Q: What does DFT-PBEsol give for a neutral As vacancy (site 3 of 3) in InGaPAs in P1 (24-atom cell)?
A: The mean outward shift of the defect site's first shell of neighbours is -0.198 Å and the largest shift of a host atom is 0.521 Å.

Q: What does DFT-r2SCAN give for a Va_Nb× center (site 2 of 4) in Ta3Nb4VN8 in Cm (32-atom supercell)?
A: The mean outward shift of the defect site's first shell of neighbours is 0.094 Å and the largest shift of a host atom is 0.137 Å.

Task: estimate the DFT-PBE result for a Va_Ru× center in B2 TiRu in Pm-3m (32-atom supercell).
Answer: mean outward shift of the defect site's first shell of neighbours -0.061 Å and largest shift of a host atom 0.061 Å

Task: estimate the DFT-PBEsol result for a Va_N× center (next to 2 Nb and 4 Ta) in TaNb2N3 in Amm2 (30-atom supercell).
Answer: mean outward shift of the defect site's first shell of neighbours 0.012 Å and largest shift of a host atom 0.017 Å